CoFeVO₄ (Imma, #74) | DFT (r2SCAN) | density 5.26 g/cm³ | energy above competing phases -5 meV/atom | cohesive energy 5.55 eV/atom
Rb₄Mn₃F₁₁ (P4/mmm, #123) | r2SCAN+U | formation energy -3.0 eV per atom
Mn₂ZrW₂I₁₄ (C2, #5) | r2SCAN+U+rVV10 | lead of parallel spins over the best other order -96 meV per magnetic atom
Co9Ga8Ge2 (R-3m) | DFT (r2SCAN) | shear modulus 87 GPa | Young's modulus 225 GPa
CaPt₅ (P6/mmm, #191) | r2SCAN+rVV10 | density 15.68 g/cm³ | energy above competing phases -14 meV/atom | cohesive energy 6.02 eV/atom | states at Fermi level 0.51 per eV per atom
LiCaBi (F-43m, #216) | DFT (r2SCAN) | magnetic moment 0.0 μB per atom
Sr₂NiTaO₆ (I4/m, #87) | DFT (r2SCAN) | largest atomic moment 0.91 μB | magnetisation 0.10 T | lead of parallel spins over the best other order 0.0 meV per magnetic atom
Cu₂Si₂S₅ (P1, #1) | HSEsol | calculated least direct gap 2.87 eV | density 3.49 g/cm³ | energy above competing phases 44 meV/atom
Lu₂Os₃Ir (P6₃/mmc, #194) | DFT (r2SCAN) | density 17.81 g/cm³ | energy above competing phases 0 meV/atom | cohesive energy 7.23 eV/atom | states at Fermi level 0.80 per eV per atom
Ti₄CN₃ (Pm-3m, #221) | DFT (r2SCAN) | calculated band gap 0.0 eV
V₃BC (Cmcm, #63) | DFT (r2SCAN) | volume 10 Å³ per atom
AcBiTe (Pnma, #62) | DFT (r2SCAN) | volume 36 Å³ per atom